Crystal & Space group & Case & Functional & Remark & Calculated energy gap [eV] & experiment \\
\hline
LaInSe3 (lanthanum indium selenide) & Pnma, #62 & - & DD-RSH-CAM & - & 1.81 & - \\
Cu2CdSiSe2Te2 & Fmm2 & - & hybrid DFT (HSE06) & - & 1.16 & - \\
RaGa2Br6 (radium gallium bromide) & R3, #146 & - & HSE06+D3(BJ) & - & 4.19 & - \\
LaRh2Zn3 & P6/mmm & -1% uniaxial strain along [1-100] & hybrid DFT (HSE06) & - & 0.00 & - \\
Ca3Mg2Cu2P4 (calcium magnesium copper phosphide) & P-3m1, #164 & - & hybrid DFT (HSE06) & - & 0.99 & - \\
RuRh2Pt intermetallic & I-4m2, #119 & +1% uniaxial strain along [001] & hybrid DFT (HSE06) & - & 0.00 & - \\
MgZnO2 (magnesium zinc oxide) & P4/mmm, #123 & 1 + 1 superlattice & hybrid DFT (HSE06) & - & 3.45 & Mg0.5Zn0.5O (alloy): band gap = 4.5 eV (film) \\
HfZr2N4 (hafnium zirconium nitride) & Cm, #8 & - & hybrid DFT (HSE06) & - & 1.78 & - \\
GaAlNP & P3m1 & on the lattice of GaAlNAs & r2SCAN+rVV10 & - & 0.00 & - \\
InAl4Sb5 & Imm2 & - & hybrid DFT (HSE06) & - & 1.64 & - \\
MgBi2HfO6 (magnesium bismuth hafnium oxide) & R3, #146 & +3% shear strain between [11-20] and [0001] & DD-RSH-CAM & doubtful: the k-points may have missed a band edge, or a crossing of bands & 5.20 & - \\
silicon ditelluride (SiTe2) & Ibam, #72 & at 6 GPa & SCAN+rVV10 & - & 0.00 & - \\
ZrMoP & P-62m & - & AM05 & - & 0.00 & - \\
TiTaWAg intermetallic & P4mm, #99 & on the lattice of TiTaWRu & DFT-PBEsol & - & 0.00 & - \\
SeTeTi & P-3m1, #164 & - & LDA+SOC & - & 0.00 & - \\
PbSTe & P6_3mc, #186 & - & hybrid DFT (HSE06) & - & 0.00 & - \\